First-principles data

- K3LaF6 (C2/m), (010) surface, 13.3 Å film: hybrid DFT (HSE06) ionization energy 8.67 eV
- trigonal Zr$_2$Ni$_{12}$Si$_7$ (P$\bar{3}$, no. 147), Sb at the Si position (6-fold site), substituted fraction x = 1/14: DFT (r2SCAN) unit cell dimension a 9.204 angstrom, c-axis length 3.565 angstrom, average distance from the dopant site to its 6 nearest neighbors 2.450 angstrom, relative change in volume per atom 1.902 %